- Nb3Te5 (P1): r2SCAN+rVV10 mean Bader charge on niobium atoms 1.14 e, mean Bader charge on tellurium atoms -0.68 e
- Al₃Au₄Hf (R3̄m, no. 166): DFT (r2SCAN) mean Bader charge on hafnium atoms 1.79 e, mean Bader charge on gold atoms -1.79 e, mean Bader charge on aluminum atoms 1.79 e